Calculated properties

Compound & System & Method & Remark & Result \\
\hline
wurtzite AlN co-doped with Zn (8.33% of cation sites) and Ti (8.33% of cation sites) & (0001)-oriented film at +2% epitaxial strain, biaxial, one Al$_{40}$Zn$_{4}$Ti$_{4}$N$_{48}$ special quasirandom structure, uniform switching through the hexagonal layered (h-BN-type) phase & r²SCAN & not checked against measurements & switching barrier 229.8 meV per formula unit; energy of the reversed state relative to the start, with the dopants left in place 3.2 meV per formula unit; spontaneous polarization (half the charge switched along c) 120.6 μC/cm² \\
wurtzite GaN co-doped with Ca (8.33% of cation sites) and Zr (8.33% of cation sites) & (0001)-oriented film at -2% epitaxial strain, biaxial, one Ga$_{40}$Ca$_{4}$Zr$_{4}$N$_{48}$ special quasirandom structure, uniform switching through the hexagonal layered (h-BN-type) phase & HSE06 on r²SCAN+rVV10 geometries & not checked against measurements & switching barrier 524.3 meV per formula unit \\